Computed values

r2SCAN+rVV10 gives the neutral silver vacancy (V_Ag) (site 3 of 7) in BiAg₁₄Au (Amm2) (supercell of 32 atoms) a density of electronic states g(E) within roughly 0.4 eV on either side of the Fermi level of 0.285 states/eV per atom.
HSE06 predicts that Pd₂Pt₃Ba₈ (C2/m) has a density of electronic states g(E) within roughly 0.4 eV on either side of the Fermi level of 0.445 states/eV per atom.
r2SCAN+rVV10 gives a neutral V vacancy in V2Ni9Ge (P4/mmm) (48-atom cell, from the pure elements) (remark: doubtful: it includes the strain energy of another functional's geometry) a formation enthalpy of 1.43 eV.
HSE06 predicts that MgZn2Te3 (Cmc21) has a calculated largest spacing between adjacent energy levels near the Fermi level of 2.438 eV and a calculated HOMO-LUMO energy gap ΔEHL of 2.438 eV.
r2SCAN predicts that the PbO₂ (001) surface (Pnma) (thickness t = 11.3 Å) has an average nearest-neighbour interatomic distance of 2.114 Å, a film thickness measured between the outermost atomic centers of 10.57 Å and a minimum interatomic distance of 2.000 Å.
PBEsol gives TiMo2 (P-3m1) an E_form of -0.14 eV atom⁻¹.
r2SCAN+SOC gives Cu₂AgO₄ (C2/c) a density of electronic states g(E) within roughly 0.4 eV on either side of the Fermi level of 0.371 states/eV per atom.
LDA gives the AlGa₂BAs₄ (010) surface (Cm) (thickness t = 3.8 Å) an E_vac − E_VBM of 5.46 eV.